Computed values

oxygen-vacancy–fluorine complex near the interface of amorphous-HfO2-capped monolayer WS2, 1.1 Å into the amorphous HfO2 from interface 1 | HSE06+D3(BJ) (remark: one site in one model; the defect moves or rebonds away from this site; a lower structure may be missing; not checked against measurements) | binding energy (positive if bound) relative to a free F atom (Fermi level at the VBM of monolayer WS2) 3.64 eV | binding energy (positive if bound) relative to a free F atom (Fermi level at mid-gap of monolayer WS2) 4.68 eV | binding energy (positive if bound) relative to a free F atom (Fermi level at the CBM of monolayer WS2) 5.71 eV
Hf(NH)Br3(ads) on HfN(100) with Hf/N termination | rev-vdW-DF2 | shortest bond from adsorbate Hf to surface N 2.11 Å | shortest bond from adsorbate Hf to surface Hf 3.07 Å | shortest bond from adsorbate Br to surface Hf 2.78 Å | shortest bond from adsorbate N to surface Hf 2.12 Å | longest Hf-Br bond length within the adsorbate 2.77 Å | Hf-N bond length within the adsorbate 1.98 Å
h-BN (P63/mmc), Be on B's site next to N on B's site, at the measured lattice, charge 0, spin 1/2, about Cs symmetry, nucleus: B with 3 N at 1.43 to 1.46 Å, 2.48 Å from the atom with the most spin | HSE06 | quadrupole coupling eQVzz/h of ¹¹B 3.38 MHz | field-gradient asymmetry η 0.23 | net spin on the atom (in its Voronoi cell) 0.033 electrons | net p spin on the atom (in its PAW sphere) 0.012 electrons
subsurface F interstitial in TiSi(210) (Si/Ti termination), axes b < c < a, 1.0 F atoms/nm², most stable site 2.15 to 4.3 Å deep | rev-vdW-DF2 (remark: this method missed its lab check on pure metals) | absorption energy (F taken from gaseous HF minus ½ H2, negative if exothermic) 1.72 eV | energy relative to F on the surface 3.23 eV
gallium zinc oxide (amorphous, 1 Ga per 5 Zn), Zn atom (bonded to 3 O and 1 H; to 4 O without the defect; 1.73 Å from the defect) at an O vacancy holding two H (charge +2; as one H on metal and a hydroxyl; the missing O was bonded to 1 Ga and 3 Zn; nearest metals Ga at 1.7 Å, Zn at 2.1 Å, Zn at 2.1 Å, Zn at 2.3 Å and Zn at 3.4 Å) | LAK on r2SCAN geometries (remark: such values missed their lab check; a learned potential made the glass) | quadrupole coupling C_Q of ⁶⁷Zn -18.0 MHz
interstitial-type O defect near the boundary of non-crystalline HfO2 on non-crystalline Al2O3, 5.1 Å into the amorphous Al2O3 from interface 2, bonded to 2 O at charge +2, bonded to 3 Al at charge -2, Fermi level at the VBM of amorphous HfO2, against O2 molecules | HSE06 (remark: one site in one model; the defect moves or rebonds away from this site; not checked against measurements) | formation energy (charge 0) 1.09 eV | formation energy (charge -1) 3.16 eV
Ge(100)-2×1 with each dimer capped by one OH and one H and all OH aligned along one side of the row, etch step (*Ge)2(*GeH)Ge(OH) + HF(g) → (*Ge)(*GeH)GeF(OH) + *GeH (HF breaking the Ge-Ge back bond), at the Ge that starts bonded to O at 1.80, Ge at 2.44, Ge at 2.45 and Ge at 2.52 Å, whose 2.44 Å bond breaks, 1.28 nm² cell | transition-state theory on RPBE//r2SCAN+rVV10 (remark: r2SCAN+rVV10 missed its lab check on barriers) | log10 of the rate of crossing the barrier in s⁻¹ (from the gas at 1 Torr, per free site, 250 °C) -10.8 | log10 of the rate of crossing the barrier in s⁻¹ (from the gas at 1 Torr, per free site, 600 °C) -5.5 | log10 of the rate constant of crossing the barrier in s⁻¹ (from the adsorbed state, 25 °C) -17.1 | log10 of the rate constant of crossing the barrier in s⁻¹ (from the adsorbed state, 250 °C) -4.3 | log10 of the rate constant of crossing the barrier in s⁻¹ (from the adsorbed state, 600 °C) 2.6
PbZrO3 (Pbam), Co on Pb's site, on the 4g site with 4 O neighbours at a mean 2.50 Å | r²SCAN | distance from the Co atom to its nearest neighbour, O (charge +4) 1.76 Å | displacement of the Co atom from the lattice site (charge +4) 1.85 Å | distance from the Co atom to its nearest neighbour, O (charge +3) 1.81 Å | displacement of the Co atom from the lattice site (charge +3) 1.88 Å | distance from the Co atom to its nearest neighbour, O (charge +1) 1.83 Å | displacement of the Co atom from the lattice site (charge +1) 1.31 Å
Nb4N3 (I4/mmm), Hf migration by the vacancy mechanism, on Nb's site, paired with a vacancy of Nb | r²SCAN (remark: this method missed its lab check) | activation energy of diffusion at a fixed vacancy concentration 3.96 eV
the aqueous cleavage of the Si-O bond of Si(OH)2-O in the ring Si(OH)2O(SiH2O)4 (a cluster model of SiO2) by HF2⁻, 3 further explicit waters, etchant at 1 mol/L, associative path | LC-ωPBE-D3(BJ)/SMD//B3LYP-D4 (remark: this method missed its lab check; rough, as its top isn't a saddle) | Gibbs energy barrier at 25 °C (largest rise from the reactants or any minimum reached first) 45.7 kJ/mol | log10 of the Eyring rate per bond in s⁻¹ (25 °C, 1 mol/L of etchant) 4.8
zinc-blende CdTe (F-43m), Ag on Cd's site next to P on Te's site, charge +2, Cs symmetry, local vibrational mode: the highest of 4, mainly a stretch of Ag-P | r²SCAN (remark: the structure may be metastable in r2SCAN) | harmonic wavenumber 322 cm-1 | harmonic wavenumber (64-site cell, one k-point) 321 cm-1
a-SiCN:H with 21 at.% H (modeled as Si46N32C26H28), reaction Si-N + H2 → Si-H + H-N of one molecule with one Si-N bond, at one 1.74 Å bond picked as typical, with the attacked Si bonded to 2 N and 2 C, and the leaving N to 3 Si at angles of 90° and 129° to the bond | PBE0-D3(BJ) on r2SCAN+rVV10 geometries (remark: the glass is a bond-switching model; this glass's gap and easiest reactions may be those of defects; the attacked bond doesn't fully break) | computed gap of the cell at Γ (in the product) 3.23 eV